First-principles data

EV93 gives antiperovskite SnSr$_3$O [Pm-3m] an optical reflectivity at a wavelength of 589 nm of 35.52 %, a refractive index at 589 nm of 3.223, an extinction coefficient at 589 nm of 1.469, a refractive index at 193 nm of 0.808 and an extinction coefficient at 193 nm of 1.339.
PET-OMat-S (machine-learned potential) predicts that TaW6Ti [P4/mmm] has a K$_0$ of 256 GPa.
DFT (r2SCAN) gives the lead zirconium titanium oxide Pb$_3$ZrTi$_2$O$_9$ [Pm] (+2.4% uniaxial strain along [001], other dimensions held) (remark: doubtful) a directional harmonic mean hole mass ⟨1/m$_h$*⟩⁻¹ of 0.583 m_e.
DFT (r2SCAN) predicts that the nickel chromium antimonide NiCrSb$_2$ [P6$_3$/mmc] (remark: not the ground state) has a K$_0$ of 70 GPa.
MACE-MPA-0 (machine-learned potential) predicts that MoZr$_4$CN$_4$ [Imm2] has a V/N of 12.0 A^3/atom.
AM05 predicts that CaSF [C2/m] has a K$_0$ of 53 GPa.
MS1 gives Ca$_3$La$_6$BC$_2$Pb$_3$ [C2/m] (remark: doubtful: it includes the strain energy of another functional's geometry) a formation energy of -0.41 eV/atom.
BEEF-vdW gives the Mo-Ag compound Mo$_5$Ag$_2$ [C2/m] (remark: doubtful: it includes the strain energy of another functional's geometry) a formation energy of 0.49 eV/atom.
DFT (PBEsol) gives the cobalt aluminum silicide CoAl$_2$Si$_2$ [C2/m] a formation energy of -0.33 eV/atom.
SCAN predicts that AgIrPt4Al8 [P2/m] (remark: doubtful: it includes the strain energy of another functional's geometry) has a formation energy of -1.08 eV/atom.
DFT (r2SCAN) gives C$_4$H$_5$N$_2$O$_3$P [P2$_1$/c] (remark: doubtful) a directional harmonic mean hole mass ⟨1/m$_h$*⟩⁻¹ of 2.856 m_e.
BEEF-vdW gives the Mn-Pd-In-Sn compound Mn$_2$Pd$_4$InSn [R-3m] (spins alternating (10-10) planes) a calculated energy band gap of 0.00 eV.